With r2SCAN meta-GGA, we obtain for the (11-20) surface of LiSrP in P-6m2 (4.2 Å film) a work function of 1.78 eV. Calculations on Be3Zn4Te7 in R3m with MS1 yield a calculated widest gap near the Fermi level of 2.000 eV and a calculated gap between filled and empty levels of 2.000 eV. Calculations on Hf5Rh4Zn in P4/mmm, #123 with PBEsol+DMFT yield a largest lasting moment of a d shell in the paramagnet of 0.080 μB, a largest instantaneous moment of a d shell of 1.231 μB and a mass enhancement of the quasiparticles of 1.056. With MEAM (force field), we obtain for CoFe3Ni6 in P21/m, #11 a bulk modulus of 181 GPa. Calculations on Cl2ILi2Tl in I-42m, #121 with HSE06 hybrid DFT yield an energy of formation of -1.50 eV per atom. With r2SCAN meta-GGA, we obtain for a substitutional antimony impurity at the germanium site (site 2 of 4) in Ge3Nb3Sc2 in Amm2, #38 (1 in 12) a substitution energy of 0.47 eV. Calculations on the (100) surface of YbNi2Ge2 in I4/mmm (4.0 Å film) with rev-vdW-DF2 (remark: doubtful) yield a density of states within about 0.2 eV of the Fermi level of 0.700 states/eV per atom. Calculations on BaS3Sc2 in P-3m1, #164 with DFT-LDA (remark: doubtful: it includes the strain energy of another functional's geometry) yield an energy of formation of -2.10 eV per atom. With WC, we obtain for a substitutional aluminum impurity at the germanium site (site 1 of 11) in Ge11Sn in Pm, #6 (1 in 44) a density of states within about 0.4 eV of the Fermi level of 0.112 states/eV per atom. Calculations on NbPt2S8Sn in C2/m, #12 with optB88-vdW yield a density of states within about 0.4 eV of the Fermi level of 0.236 states/eV per atom. With PET-OMAD-S (machine-learned potential), we obtain for AuS3SrY in P21/m, #11 an energy of formation of -1.62 eV per atom. Calculations on CuScY(110) in I4mm, #107 (11.7 Å film) with HSE06 hybrid DFT yield a density of states within about 0.2 eV of the Fermi level of 0.866 states/eV per atom.